First-principles data

The reaction O-H* + Ti(NMe2)4 → O-Ti(NMe2)3* + HNMe2 (Ti(NMe2)4 = tetrakis(dimethylamido)titanium) at a full inhibitor layer of bis(dimethylamino)dimethylsilane (bound by SiMe2(NMe2)2 + H* → SiC4H12N* + C2H7N; 2.1 per nm²), less one molecule per cell, on a-SiO2 slab with 4.1 surface OH per nm² (in-plane cell area 1.45 nm², pressure of the gas 10 Pa) was studied in transition-state theory on ωB97M-V//r2SCAN+rVV10 (remark: not checked against measurements; one patch of a glass that a learned potential made; the reference layer relaxed to a lower form; the slab has a lower form; with estimated vibrations), where its activation energy for reaction out of the adsorbed state from the Arrhenius equation at 250 °C equals 0.07 eV, its decadic logarithm of the rate coefficient in s⁻¹ for reaction out of the adsorbed state at 250 °C equals 11.1, its base-10 logarithm of the reverse rate coefficient in s⁻¹ at 250 °C equals 6.2 and its base-10 logarithm of the reactive sticking coefficient, 250 °C equals -0.7.
Within transition-state theory on r2SCAN+rVV10, the reaction N-H* + MoOF4 → N-MoOF3* + HF at a full inhibitor layer of acetic acid (bound by AcOH + NH2* → C2H3O2* + NH3; 4.3 per nm²), less one molecule per cell, on amorphous Si3N4 surface with 4.3 NH2 nm⁻² and 4.3 NH nm⁻² (in-plane cell area 1.16 nm², pressure of the gas 10 Pa) (remark: not checked against measurements; its edge-sharing tetrahedra may be unusually reactive; one patch of a glass that a learned potential made; the slab has a lower form; with estimated vibrations) is found to have an activation energy for reaction out of the adsorbed state from the Arrhenius equation at 400 °C of 1.12 eV, a log10 of the pre-exponential factor for the reaction from the adsorbed state in s⁻¹ at 400 °C of 13.2, a decadic logarithm of the rate coefficient in s⁻¹ for reaction out of the adsorbed state at 400 °C of 4.9, a base-10 logarithm of the reverse rate coefficient in s⁻¹ at 400 °C of 7.4, an Arrhenius activation energy of the gaseous product's desorption step, 400 °C of 0.52 eV and a log10 of the pre-exponential factor for product desorption in s⁻¹ at 400 °C of 14.2.